Simulation summary

formula & symmetry & theory & MLIP-relaxed volume (no DFT relaxation) [Å^3/atom] & E$_{f}$ (MLIP energy and geometry, not DFT-relaxed) [eV per atom] & ΔE$_{MLIP}$ vs. competing phases (MLIP-relaxed, not DFT-relaxed) [meV/atom] \\
\hline
YCaGe₃ & Pmmn & a learned potential, on a structure that the potential relaxed and DFT didn't & 22.12 & -0.643 & 49 \\
KGe$_{2}$ & R$\bar{3}$m, rhombohedral & a learned potential, on a structure that the potential relaxed and DFT didn't & 32.10 & -0.028 & 121 \\